First-principles data

Crystal, Symmetry, System, Method, Result
ScGaN2, C2/m, +3% biaxial strain in the (001) plane, DFT (LDA), volume 10.5 Å³/atom
C, Fd-3m, +1% biaxial strain in the (110) plane, DFT (r2SCAN), "energy relative to the unstrained cell 4.240 meV/atom; mean in-plane stress, positive in tension 12.18 GPa"